Simulation summary

Ge(OMe)4 adsorbed on α-cristobalite SiO2(101) with 4.9 single silanols per nm², molecular adsorption, coverage 0.61 nm⁻²; r2SCAN+rVV10; deformation energy of the surface: 0.35 eV; deformation energy of the adsorbate: 0.08 eV; interaction energy of the deformed adsorbate and surface: -1.56 eV; nonlocal dispersion term of the adsorption energy: -0.41 eV
SiMe3(NMe2) adsorbed on θ-TaN(0001), with a full layer of NH in the places of the next N, molecular adsorption, coverage 1.12 nm⁻²; r2SCAN+rVV10 (remark: an idealized termination); deformation energy of the surface: 0.02 eV; deformation energy of the adsorbate: 0.01 eV; interaction energy of the deformed adsorbate and surface: -0.69 eV; nonlocal dispersion term of the adsorption energy: -0.50 eV
atomic N adsorbed on hydroxylated α-Al2O3(0001), with 15.3 bridging OH per nm², 0.73 adsorbates per nm²; r2SCAN+rVV10 (remark: at best metastable, as a reacted form is lower in r2SCAN+rVV10); deformation energy of the surface: 0.00 eV; interaction energy of the deformed adsorbate and surface: -0.11 eV; nonlocal dispersion term of the adsorption energy: -0.06 eV; zero-point energy change on adsorption: 0.01 eV
hexafluorobutadiene adsorbed on fluorinated monoclinic ZrO2(-111), with 18.0 F per nm², molecular adsorption, coverage 0.75 nm⁻²; r2SCAN+rVV10 (remark: the surface is metastable, as it has a lower form); deformation energy of the surface: 0.10 eV; deformation energy of the adsorbate: 0.03 eV; interaction energy of the deformed adsorbate and surface: -0.79 eV; nonlocal dispersion term of the adsorption energy: -0.41 eV
CH4 adsorbed on hydroxylated monoclinic HfO2(001), with 7.6 bridging OH per nm², coverage 0.95 per nm², intact; r2SCAN+rVV10; deformation energy of the surface: 0.00 eV; deformation energy of the adsorbate: 0.00 eV; interaction energy of the deformed adsorbate and surface: -0.24 eV; nonlocal dispersion term of the adsorption energy: -0.13 eV; zero-point energy change on adsorption: 0.03 eV; highest harmonic wavenumber of the adsorbate: 3148 cm-1
atomic H adsorbed on Ge(100)-(2×1), with one OH and one H on each dimer, and every OH on the same side of the row, coverage 0.78 per nm²; r2SCAN+rVV10 (remark: at best metastable, as a reacted form is lower in r2SCAN+rVV10; a bond of the surface opens); deformation energy of the surface: 1.95 eV; interaction energy of the deformed adsorbate and surface: -3.45 eV; nonlocal dispersion term of the adsorption energy: -0.04 eV; zero-point energy change on adsorption: 0.20 eV; highest harmonic wavenumber of the adsorbate: 2048 cm-1
Al(NMe2)3 adsorbed on bare C54-TiSi2(001), coverage 0.64 per nm², intact; r2SCAN+rVV10 (remark: the thin slab distorts; the surface is metastable, as it has a lower form); deformation energy of the surface: 0.64 eV; deformation energy of the adsorbate: 2.02 eV; interaction energy of the deformed adsorbate and surface: -5.75 eV; nonlocal dispersion term of the adsorption energy: -0.82 eV
HCOOH on the rutile SnO2 (110) surface, bare, molecular adsorption, coverage 0.78 nm⁻²; r2SCAN+rVV10 (remark: at best metastable, as a reacted form is lower in r2SCAN+rVV10); deformation energy of the surface: 0.16 eV; deformation energy of the adsorbate: 0.12 eV; interaction energy of the deformed adsorbate and surface: -1.75 eV; nonlocal dispersion term of the adsorption energy: -0.21 eV; zero-point energy change on adsorption: 0.06 eV; highest harmonic wavenumber of the adsorbate: 3648 cm-1
BH3 on Si(100)-(2×1) where every dimer carries one OH on one atom and one H on the other, the OH always on the same side of the row, molecular adsorption, coverage 0.85 nm⁻²; r2SCAN+rVV10; deformation energy of the surface: 0.13 eV; deformation energy of the adsorbate: 0.59 eV; interaction energy of the deformed adsorbate and surface: -1.89 eV; nonlocal dispersion term of the adsorption energy: -0.12 eV; zero-point energy change on adsorption: 0.14 eV; highest harmonic wavenumber of the adsorbate: 2547 cm-1
NMe3 adsorbed on Ru(0001), with a quarter layer of O in hcp hollows (2×2), molecular adsorption, coverage 0.99 nm⁻²; r2SCAN+rVV10; deformation energy of the surface: 0.12 eV; deformation energy of the adsorbate: 0.09 eV; interaction energy of the deformed adsorbate and surface: -1.73 eV; nonlocal dispersion term of the adsorption energy: -0.53 eV
CH2 adsorbed on the clean Mo(110) surface, molecular adsorption, coverage 0.89 nm⁻²; r2SCAN+rVV10; deformation energy of the surface: 0.09 eV; deformation energy of the adsorbate: 0.51 eV; interaction energy of the deformed adsorbate and surface: -5.41 eV; nonlocal dispersion term of the adsorption energy: -0.17 eV; zero-point energy change on adsorption: 0.10 eV; highest harmonic wavenumber of the adsorbate: 3020 cm-1
SiMe3Cl adsorbed on Ir(111), with a quarter layer of O in fcc hollows (2×2), coverage 0.98 per nm², intact; r2SCAN+rVV10 (remark: at best metastable, as a reacted form is lower in r2SCAN+rVV10); deformation energy of the surface: 0.05 eV; deformation energy of the adsorbate: 0.11 eV; interaction energy of the deformed adsorbate and surface: -1.08 eV; nonlocal dispersion term of the adsorption energy: -0.52 eV
adsorbed HfCl4 on clean NiAl(110), molecular adsorption, coverage 1.08 nm⁻²; r2SCAN+rVV10; deformation energy of the surface: 0.18 eV; deformation energy of the adsorbate: 2.76 eV; interaction energy of the deformed adsorbate and surface: -4.50 eV; nonlocal dispersion term of the adsorption energy: -0.62 eV; zero-point energy change on adsorption: 0.01 eV; highest harmonic wavenumber of the adsorbate: 309 cm-1
Zr(NMe2)4 adsorbed on a free sheet of graphene, coverage 0.77 per nm², intact; r2SCAN+rVV10; deformation energy of the surface: 0.00 eV; deformation energy of the adsorbate: 0.08 eV; interaction energy of the deformed adsorbate and surface: -0.75 eV; nonlocal dispersion term of the adsorption energy: -0.54 eV
AsH3 adsorbate on NH2/NH-terminated β-Si3N4(0001) (6.0 NH2 nm⁻², 6.0 NH nm⁻²), molecular adsorption, coverage 0.67 nm⁻²; r2SCAN+rVV10; deformation energy of the surface: 0.01 eV; deformation energy of the adsorbate: 0.00 eV; interaction energy of the deformed adsorbate and surface: -0.26 eV; nonlocal dispersion term of the adsorption energy: -0.15 eV; zero-point energy change on adsorption: 0.03 eV; highest harmonic wavenumber of the adsorbate: 2213 cm-1
NH3 on the bare (111) surface of bixbyite Y2O3, molecular adsorption, coverage 0.52 nm⁻²; r2SCAN+rVV10; deformation energy of the surface: 0.06 eV; deformation energy of the adsorbate: 0.01 eV; interaction energy of the deformed adsorbate and surface: -1.06 eV; nonlocal dispersion term of the adsorption energy: -0.11 eV; zero-point energy change on adsorption: 0.08 eV; highest harmonic wavenumber of the adsorbate: 3585 cm-1
ZrCp(NMe2)3 adsorbed on hydroxylated anatase TiO2(001), with 4.7 terminal OH per nm², coverage 0.78 per nm², intact; r2SCAN+rVV10 (remark: the real surface's reconstruction is left out; at best metastable, as a reacted form is lower in r2SCAN+rVV10); deformation energy of the surface: 0.85 eV; deformation energy of the adsorbate: 0.90 eV; interaction energy of the deformed adsorbate and surface: -2.89 eV; nonlocal dispersion term of the adsorption energy: -0.82 eV
TaCl5 adsorbed on the clean W(110) surface, molecular adsorption, coverage 0.88 nm⁻²; r2SCAN+rVV10 (remark: partly dissociated, with a bond stretched by over 18%; at best metastable, as a reacted form is lower in r2SCAN+rVV10); deformation energy of the surface: 0.32 eV; deformation energy of the adsorbate: 4.12 eV; interaction energy of the deformed adsorbate and surface: -8.78 eV; nonlocal dispersion term of the adsorption energy: -0.91 eV; zero-point energy change on adsorption: 0.01 eV; highest harmonic wavenumber of the adsorbate: 350 cm-1
ZnEt2 adsorbed on bare TiN(111), ending in Ti, molecular adsorption, coverage 0.68 nm⁻²; r2SCAN+rVV10 (remark: the slab's magnetism is unchecked; the slab's magnetism is probably much exaggerated; at best metastable, as a reacted form is lower in r2SCAN+rVV10); deformation energy of the surface: 0.19 eV; deformation energy of the adsorbate: 4.02 eV; interaction energy of the deformed adsorbate and surface: -6.80 eV; nonlocal dispersion term of the adsorption energy: -0.65 eV
ZrCl4 adsorbed on the clean NiSi(010) surface, indexed in the Pnma setting with b shortest, molecular adsorption, coverage 0.89 nm⁻²; r2SCAN+rVV10 (remark: the thin slab distorts; the surface is metastable, as it has a lower form; a bond of the surface opens); deformation energy of the surface: 0.74 eV; deformation energy of the adsorbate: 3.41 eV; interaction energy of the deformed adsorbate and surface: -6.63 eV; nonlocal dispersion term of the adsorption energy: -0.73 eV; zero-point energy change on adsorption: 0.03 eV; highest harmonic wavenumber of the adsorbate: 417 cm-1
Mo(CO)6 on clean CoSi2(111) with a Si-Co-Si trilayer termination, molecular adsorption, coverage 0.91 nm⁻²; r2SCAN+rVV10 (remark: at best metastable, as a reacted form is lower in r2SCAN+rVV10); deformation energy of the surface: 0.57 eV; deformation energy of the adsorbate: 2.18 eV; interaction energy of the deformed adsorbate and surface: -3.39 eV; nonlocal dispersion term of the adsorption energy: -0.70 eV
Mo(C6H6)2(ads) on bare monoclinic-phase WO3(001), molecular adsorption, coverage 0.92 nm⁻²; r2SCAN+rVV10 (remark: the gap nearly closes, so it's sensitive to the cell and method); deformation energy of the surface: 0.13 eV; deformation energy of the adsorbate: 0.16 eV; interaction energy of the deformed adsorbate and surface: -2.30 eV; nonlocal dispersion term of the adsorption energy: -0.56 eV
O3 on the fluorinated (111) surface of bixbyite In2O3 carrying 3.4 bridging F atoms per nm², molecular adsorption, coverage 0.56 nm⁻²; r2SCAN+rVV10; deformation energy of the surface: 0.06 eV; deformation energy of the adsorbate: 0.05 eV; interaction energy of the deformed adsorbate and surface: -0.93 eV; nonlocal dispersion term of the adsorption energy: -0.20 eV; zero-point energy change on adsorption: 0.04 eV; highest harmonic wavenumber of the adsorbate: 1224 cm-1
EtOH adsorbed on a free monolayer of h-BN, molecular adsorption, coverage 0.74 nm⁻²; r2SCAN+rVV10; deformation energy of the surface: 0.01 eV; deformation energy of the adsorbate: 0.00 eV; interaction energy of the deformed adsorbate and surface: -0.29 eV; nonlocal dispersion term of the adsorption energy: -0.16 eV